DFT results

r²SCAN+rVV10 gives a (001)-oriented Nb3Mo4 surface [C2/m] (14.2 Å slab) (remark: doubtful: it includes the strain energy of another functional's geometry) a surface energy of 3.38 J/m².
GGA-PBEsol gives a (101)-oriented Co2NiSi6 surface [I4/mmm] (11.1 Å slab) (remark: doubtful: it includes the strain energy of another functional's geometry) a surface energy of 1.95 J/m².
GGA-PBEsol predicts that a (0001)-oriented C40 CrSi2 surface [P6222] (6.4 Å slab) (remark: doubtful: it includes the strain energy of another functional's geometry) has a surface energy of 2.18 J/m².
GGA-PBEsol predicts that a (11-20)-oriented TaVC surface [P3m1] (7.5 Å slab) has a surface energy of 3.65 J/m².
SevenNet-0 (machine-learned potential) gives a (10-10)-oriented hexagonal Pd2Si surface (22.4 Å slab) a surface energy of 1.05 J/m².
CHGNet 0.3.0 (machine-learned potential) predicts that a (001)-oriented MoFe2B4 surface [Immm] (6.2 Å slab) has a surface energy of 1.13 J/m².
PET-OMAD-S (machine-learned potential) gives a (100)-oriented BaCuSbF surface [P4/nmm] (4.5 Å slab) a surface energy of 0.41 J/m².
SevenNet-l3i5 (machine-learned potential) gives the (11-20) surface of PdNi2 [P-3m1] (6.5 Å film) a surface energy of 1.90 J/m².
GGA-PBEsol predicts that a (010)-oriented ordered Sn0.5Ge0.5O2 surface [P21/c] (7.0 Å slab) (remark: doubtful: it includes the strain energy of another functional's geometry) has a surface energy of 1.10 J/m².
SevenNet-l3i5 (machine-learned potential) predicts that the (001) surface of Na4OBr2 [I4/mmm] (14.5 Å film) has a surface energy of 0.13 J/m².
GGA-PBE gives a (11-20)-oriented MgGeO3 ilmenite surface (9.8 Å slab) (remark: doubtful: it includes the strain energy of another functional's geometry) a surface energy of 1.27 J/m².
PET-MAD-S 1.6 (machine-learned potential) predicts that a (0001)-oriented TaGeSi surface [P3212] (6.7 Å slab) has a surface energy of 1.99 J/m².
r²SCAN gives a (0001)-oriented A-type La2O3 surface (6.0 Å slab) (remark: doubtful: it includes the strain energy of another functional's geometry) a surface energy of 0.77 J/m².
Stillinger-Weber (force field) gives a (10-10)-oriented Hg3Zn2CdS3Se3 surface [P31m] (6.2 Å slab) a surface energy of 0.78 J/m².
r²SCAN predicts that a (010)-oriented HfPtSi2 surface [Pmn21] (11.4 Å slab) (remark: doubtful: it includes the strain energy of another functional's geometry) has a surface energy of 1.82 J/m².
r²SCAN+D3(BJ)-ATM gives a (100)-oriented ZrTa2C3 surface [P21/m] (16.6 Å slab) (remark: doubtful: it includes the strain energy of another functional's geometry) a surface energy of 3.59 J/m².
PET-MAD-S 1.6 (machine-learned potential) gives a (100)-oriented ordered AlP0.2As0.8 surface [Imm2] (4.0 Å slab) a surface energy of 0.69 J/m².
GGA-PBE gives a (11-20)-oriented NiSnSb2 surface [R3m] (4.2 Å slab) a surface energy of 0.54 J/m².
GGA-PBEsol predicts that a (110)-oriented ZrTaSi4 surface [F222] (4.3 Å slab) has a surface energy of 2.03 J/m².
r²SCAN gives a (001)-oriented ordered InP0.5As0.5 surface [P213] (7.4 Å slab) (remark: doubtful: the cells may differ in a second way, such as a distortion that only some of them made, so their differences needn't come from the stated change) a surface energy of 0.31 J/m².
GGA-PBEsol gives a (110)-oriented rock-salt LuS surface [Fm-3m] (5.6 Å slab) a surface energy of 1.21 J/m².
r²SCAN gives a (11-20)-oriented Ti2VCN2 surface [P3m1] (7.4 Å slab) (remark: doubtful: it includes the strain energy of another functional's geometry) a surface energy of 3.02 J/m².
r²SCAN predicts that a (111)-oriented CdH2 surface [Fm-3m] (14.6 Å slab) (remark: doubtful: the cells may differ in a second way, such as a distortion that only some of them made, so their differences needn't come from the stated change) has a surface energy of -0.04 J/m².
TPSS predicts that a (010)-oriented BiSbSeTe2 surface [Cm] (6.4 Å slab) (remark: doubtful: it includes the strain energy of another functional's geometry) has a surface energy of 0.38 J/m².